DFT results

At the RPBE on r²SCAN+rVV10 geometries level, one Li atom on free-standing monolayer 1H-WS2 with a vacancy of one W and all its six S neighbours (remark: the same calculation in r2SCAN+rVV10 missed its lab check; the empty opening is metastable) shows a depth of the deepest binding site below the free-atom energy (positive if bound) of 3.34 eV, a relative energy of the permeation transition state (reference: isolated atom) of -3.32 eV, an energy relative to an adatom on the pristine sheet at its deepest site of -2.39 eV and an energy of the penetration transition state referenced to the adatom on the pristine sheet of -2.37 eV.